First-principles data

crystal	symmetry	system	functional	remark	result
single Co adatom on the Pd(100) surface	-	-	GGA-PBEsol	-	minimum adatom–Pd distance at the TS of the lowest-barrier hop 2.27 Å; height above the topmost atom of the clean surface at the saddle point of the lowest-barrier hop 1.64 Å; Bader charge at the saddle point for the most favorable hop 0.39 e; unsigned Hirshfeld spin moment of the adatom in the transition state for the easiest hop 2.34 μB
bixbyite In2O3	-	Ge_In-F_i, charge 0, on the In site with 6 O at 2.18 Å	r²SCAN	such values missed their lab check	defect-induced change in the 1s binding energy of one oxygen atom 3.3 Å from the center of the defect (initial-state model, relative to the perfect crystal) 0.25 eV; defect-induced change in the 1s binding energy of one oxygen atom 3.7 Å from the center of the defect (initial-state model, relative to the perfect crystal) -0.54 eV; defect-induced change in the 1s binding energy of one oxygen atom 3.9 Å from the center of the defect (initial-state model, relative to the perfect crystal) 0.37 eV; defect-induced change in the 1s binding energy of one oxygen atom 4.0 Å from the center of the defect (initial-state model, relative to the perfect crystal) -0.62 eV
Si(100)(2×1)-Cl, one Cl atop each dimer atom	-	etch step (*Si)2(*SiCl)Si• + SF4(g) → (*Si)2(*SiCl)SiF + SF3(g) (the dangling bond taking F from SF4), 1.18 nm² cell	r²SCAN+rVV10	-	interatomic Si-F distance in the activated complex (bond made by the reaction) 2.17 Å; interatomic F-S distance in the activated complex (bond cleaved by the reaction) 1.88 Å; lower bound on the barrier's imaginary frequency along the reaction coordinate at the transition state 195 1/cm
gaseous InMe2Br	-	name: bromodimethylindium	ωB97M-V//ωB97X-D3(BJ)	-	cation relaxation energy (E_relaxed − E_neutral geometry) -0.64 eV
homogeneous gas reaction in which MoF6 and AlH(CH3)2 swap ligands to yield MoHF5 and Al(CH3)2F	-	-	transition-state theory with Eckart tunneling on CCSD(T)//ωB97X-D3(BJ)	not checked against measurements; overstated, as the saddle lies below the reactants; the pair may be trapped as a complex; its basis overbinds saddles with such heavy atoms, so the barrier is probably too low	log₁₀[k_∞(100 °C)/(cm³ molec⁻¹ s⁻¹)] -13.7; log₁₀[k_∞(200 °C)/(cm³ molec⁻¹ s⁻¹)] -13.7; log₁₀[k_∞(300 °C)/(cm³ molec⁻¹ s⁻¹)] -13.7; log₁₀[k_∞(400 °C)/(cm³ molec⁻¹ s⁻¹)] -13.7
amorphous InGaZnO4 of low density (5.53 g/cm³)	-	Zn atom (bonded to 4 O; 2.50 Å from the defect) at an O vacancy (charge 0; the missing O was bonded to 1 Ga and 2 Zn; nearest metals Zn at 1.7 Å, Ga at 1.9 Å, Zn at 2.5 Å, Zn at 3.3 Å and Ga at 3.8 Å)	HSE06 on r²SCAN geometries	such values missed their lab check; a learned potential made the glass; it may ionize in a larger cell	nuclear quadrupole coupling constant C_Q of ⁶⁷Zn -33.0 MHz
SiF4_ads → SiF3_ads + F_ads on silicon-terminated NbSi2(10-12)	-	-	r²SCAN+rVV10//rev-vdW-DF2	the same calculation in rev-vdW-DF2 missed its lab check	energy barrier for the surface reaction from the adsorbed initial state 0.67 eV; transition-state level on the energy profile, with the gas-phase reactant as zero 0.40 eV
AbA BcB-stacked Janus bilayer WSSe (Se-W-S/S-W-Se)	-	sites lettered from the bottom, anions in capitals, doped by two symmetric gates, carriers at 300 K, atoms held fixed	DFT-LDA	not checked against measurements	fractional carrier population of layer 1 from the bottom at an n-type doping of 0.3×10¹³ cm⁻² 0.64; fractional carrier population of layer 2 from the bottom at an n-type doping of 0.3×10¹³ cm⁻² 0.36; fractional carrier population of layer 1 from the bottom at an n-type doping of 1×10¹³ cm⁻² 0.63; fractional carrier population of layer 2 from the bottom at an n-type doping of 1×10¹³ cm⁻² 0.37; fractional carrier population of layer 1 from the bottom at an n-type doping of 3×10¹³ cm⁻² 0.60; fractional carrier population of layer 2 from the bottom at an n-type doping of 3×10¹³ cm⁻² 0.40
RhSi	#62	Al_Rh	r²SCAN	-	relaxation volume V_rel calculated with a supercell of 192 lattice sites 3.3 Å^3; minimum interatomic distance between the defect atom and Si 2.50 Å; Δr(Al), displacement of the defect atom from the site centre 0.17 Å; net atomic charge of the Al defect atom from Bader analysis 2.08 e
bare Mo(110)	-	reaction Hacac → C5H7O2* + H* (by C-H scission; Hacac = acetylacetone (enol)), 1.12 nm² cell	r²SCAN+rVV10	not checked against measurements	energy of the adsorbed products relative to the separated reactants, with surface annealing -3.53 eV
Nb	#229	P substituting for Nb at the unstable stacking fault for 1/2[1-11] slip on (110)	r²SCAN	not checked against measurements	segregation energy at the site closest to the fault plane (negative = bound) -0.496 eV; Δγ per 1% of sites (dilute random solution estimate) -12.8 mJ/m²
amorphous Al2O3 on monolayer WSe2	-	O atom (bonded to 1 H at 0.96 Å and 1 Al at 1.76 Å with an angle of 114°; 1.1 Å into the amorphous Al2O3 from the interface) in a stack	HSE06 ΔSCF on HSE06+D3(BJ) geometries	atoms' shifts narrowly missed their lab check; one small model of the interface	O 1s core-level shift with respect to the mean binding energy in the a-Al2O3 interior -0.27 eV
α-Ga2O3	-	Y_Ga, neutral, 1e20 defects/cm³	PBEsol (partly with r²SCAN force constants) + T-matrix and Boltzmann transport	the same calculation in r2SCAN missed its lab check	average inverse relaxation time for phonon-defect scattering at 1.5 THz 1.1 ns⁻¹; average inverse relaxation time for phonon-defect scattering at 2 THz 4.6 ns⁻¹; average inverse relaxation time for phonon-defect scattering at 3 THz 78 ns⁻¹; average inverse relaxation time for phonon-defect scattering at 4 THz 69 ns⁻¹; average inverse relaxation time for phonon-defect scattering at 6 THz 35 ns⁻¹; average inverse relaxation time for phonon-defect scattering at 8 THz 91 ns⁻¹
gaseous Nb(O)H3⁺	-	doublet, rearranged, cation of: trihydridooxoniobium	ωB97X-D3(BJ)	-	Nb–O separation 1.639 Å; minimum Nb-H distance 1.727 Å
O on N's site in a stack of orthorhombic Hf0.5Zr0.5O2 between TiN(111) electrodes with 5.6 more O per nm²	-	1.1 Å inside the electrode from interface 1, at a site bonded to 6 Ti, 6.3×10¹³ per cm²	HSE	one site in one model; run without spin	charge state of the O atom by Bader charge partitioning -1.50 e
gaseous Ir(allyl)	-	name: (allyl)iridium	binary-encounter-Bethe (BEB) theory on Hartree-Fock orbitals with an ωB97M-V threshold	not checked against measurements; Hartree-Fock's electronic state may differ from DFT's	total electron-impact ionization cross section at 50 eV 15.4 Å²; total electron-impact ionization cross section at 70 eV 15.8 Å²; total electron-impact ionization cross section at 100 eV 15.2 Å²; total electron-impact ionization cross section at 200 eV 11.9 Å²; total electron-impact ionization cross section at 500 eV 6.97 Å²; total electron-impact ionization cross section at 1000 eV 4.21 Å²
layered hexagonal AlN co-doped with 4.17 cat% Li and 8.33 cat% Ti, held flat	-	stress-free, one quasi-random Al42Ti4Li2N48 cell	HSE06 on r²SCAN+rVV10 geometries	not checked against measurements	energy difference from the wurtzite phase, E − E_wurtzite 137.5 meV per formula unit
Nb5Pd4As4	#87	r2SCAN structure	r²SCAN + spin-orbit coupling	-	a-axis ρ₀λ figure of merit in the constant-mean-free-path approximation 29.0 ×10⁻¹⁶ Ω m²; c-axis ρ₀λ figure of merit in the constant-mean-free-path approximation 21.5 ×10⁻¹⁶ Ω m²; resistivity scaling figure of merit ρλ (constant-λ approximation, from orientation-averaged σ) 26.0 ×10⁻¹⁶ Ω m²
ScAu2	#139	r2SCAN structure	r²SCAN + spin-orbit coupling + Boltzmann transport with a constant mean free path	not checked against measurements	transverse orbital magnetoresistance ratio averaged over three axes for field times mean free path of 100 T nm 0.42 %; transverse orbital magnetoresistance ratio averaged over three axes for field times mean free path of 1000 T nm 19 %; orbital Δρ_∥/ρ_0 averaged over three axes at Bℓ = 100 T·nm 0.24 %; orbital Δρ_∥/ρ_0 averaged over three axes at Bℓ = 1000 T·nm 9.8 %
otherwise clean mixed-dimer InP(001)-(2×4) surface	-	reaction C2H5* + H* → C2H6(g) (recombinative desorption) at the two atoms of one dimer (In-C2H5 and P-H), 2.77 nm² cell	r²SCAN+rVV10	the surface rearranged as it relaxed	QTAIM (Bader) charge of the reacting In atom at the transition state 0.56 e; QTAIM (Bader) charge of the reacting P atom at the transition state -0.79 e; QTAIM (Bader) charge of the reacting H atom at the transition state 0.08 e; QTAIM (Bader) charge of the reacting C atom at the transition state -0.32 e
amorphous mixed oxide of indium, gallium and zinc in the atomic proportions 4:2:3	-	In atom (neighbours O at 2.06, 2.06, 2.12, 2.19 and 2.22 Å; nearest metal Zn at 3.00 Å; 2.7 Å from the defect) at interstitial H (charge +1; as a hydroxyl; nearest metals In at 2.6 Å, In at 2.7 Å, Zn at 2.9 Å, In at 3.2 Å and In at 3.3 Å)	r²SCAN ΔSCF	not checked against measurements; a learned potential made the glass; without the cell's charged background, about 0.2 eV higher per unit of positive charge	ΔBE(In 3d) relative to the In mean in the defect-free film 0.38 eV
gas-phase dissociative electron attachment e⁻ + GeMe(CF3) → GeMe + CF3⁻	-	-	ωB97M-V//ωB97X-D3(BJ)	not checked against measurements	thermochemical threshold at 0 K 1.02 eV
monoclinic HfO2	-	W_Hf-O_i, in its lowest form at each charge	HSE	not checked against measurements	lowest principal elastic dipole moment at charge 0 (positive sign: defect expands the lattice) -12.4 eV; intermediate eigenvalue of the elastic dipole tensor in charge state 0 (positive for lattice expansion) -5.7 eV; maximum eigenvalue of the elastic dipole tensor P_ij for q = 0 (positive = expansive) 2.7 eV
alpha-quartz SiO2	-	S_O-V_O, charge 0, atom: O with 2 Si at 1.61 to 1.62 Å, 3.2 Å from the defect	HSE06 ΔSCF on r²SCAN geometries	such values missed their lab check	O 1s XPS chemical shift relative to the defect-free host 0.03 eV